With r²SCAN, we obtain for Y6FeAl2 [P-62m] a distance between the nearest yttrium and iron atoms of 2.84 Å and a distance between the nearest yttrium and aluminum atoms of 3.23 Å. With r2SCAN + SOC, we obtain for CaAl$_2$Si$_6$O$_{16}$·5H$_2$O [P2$_1$] a valence-band spin splitting Δ$_v$ of 0.00 meV and a conduction-band spin splitting of 0.00 meV. Calculations on LaGaGe [Cc] with r²SCAN yield a formation energy of -0.85 eV/atom. With r2SCAN+rVV10, we obtain for C16H12FNO3 [P-1] an average volume per atom of 9.4 Å3/atom. With r²SCAN, we obtain for VW$_4$Mo$_3$ [Immm] a plasma energy of 6.78 eV, a root mean square (RMS) electron velocity on the Fermi surface of 8.29 ×10⁵ m/s, a figure of merit ρ$_{0λ}$ of 9.74 ×10⁻¹⁶ Ω m², a minimum plasma frequency of 6.56 eV, an ω$_p$,max of 6.91 eV and a ρλ product along the best axis of 9.45 ×10⁻¹⁶ Ω m². Calculations on stronalsite (Na$_2$SrAl$_4$Si$_4$O$_{16}$) with r²SCAN yield a magnitude of C$_Q$(Sr) of 36.3 MHz and a highest nuclear quadrupole resonance frequency of strontium of 6.04 MHz. Calculations on LiGaSeS [Cc] with r²SCAN yield a formation energy of -1.12 eV/atom. Calculations on Ag3GeF7 [Cm] with r²SCAN yield a hole mass 3° off the c-axis of 2.3 m0, a m$_h$* along b of 8.3 m0 and an effective hole mass along a direction tilted 3° from the normal to the b–c plane of 21 m0. With r²SCAN, we obtain for Sc4MgRhGa2 [R-3m] a distance between the nearest scandium and rhodium atoms of 2.65 Å, a distance between the nearest scandium and gallium atoms of 2.80 Å and a distance between the nearest scandium and magnesium atoms of 3.01 Å. With r²SCAN, we obtain for ZrBeGe [P6$_3$/mmc] a σ$_{abs}$/V for a small spherical nanoparticle in water at λ = 400–700 nm of 14 μm²/μm³ and a σ$_{abs}$/V for a small spherical nanoparticle in water at λ = 700–1350 nm of 5.1 μm²/μm³. With r²SCAN, we obtain for BaAu$_2$P$_4$ [Fddd] a ΔE$_{hull}$ of 0.0 meV atom⁻¹, a cohesive energy E$_c$ of 3.79 eV/atom, a theoretical density of 6.67 g/cm^3 and a ΔE$_f$ with SOC of -0.585 eV/atom. With r²SCAN, we obtain for Tm$_2$Pd$_2$In [P4/mbm] a g(E$_F$) of 0.46 per eV per atom.